tetragonal HfTiO4 (hafnium titanate) [No. 119], gap: G0W0 by derived from HSE06, and from the Bethe-Salpeter equation (on r²SCAN's bands, from G0W0's gap), with any spin-orbit correction => first bright exciton energy with spin-orbit correction 3.79 eV